Rb3TaTe4 (I-43m), +3.6% biaxial strain in the (001) plane by DD-PBE0 => calculated band gap 2.62 eV
SrCu₃InO₄ (Ama2, No. 40) by SevenNet-l3i5 (machine-learned potential) => mean atomic volume 14.2 Å3/atom
PbSn₄MgSe₆ (P2/m, No. 10) by PET-OMat-S (machine-learned potential) (remark: without LO-TO splitting) => highest phonon wavenumber at q = 0 (without LO–TO splitting) 184 cm-1
Cu₃P₂O₈ (P1̄, No. 2) by SCAN+rVV10 (remark: not the ground state; doubtful: it includes the strain energy of another functional's geometry) => enthalpy of formation -1.79 eV/atom; vs measured: formation enthalpy = -2231.4 kJ/mol (298 K)
Fe₂CoPd₃Ni₂ (R3m, No. 160), at 1.5 GPa by MACE-MPA-0 (machine-learned potential) => mean atomic volume 13.1 Å3/atom
Ag₄Cu₃Al (I4/mmm, No. 139) by PET-OMAD-S (machine-learned potential) => mean atomic volume 14.4 Å3/atom
Fe₂Co₅Ni (I4/mmm, No. 139) by PET-OMat-S (machine-learned potential) => enthalpy of formation -0.01 eV/atom
In₃Te₄ (C2/m, No. 12) by HSE06 => density of states within about 0.2 eV of the Fermi energy 0.224 states/eV per atom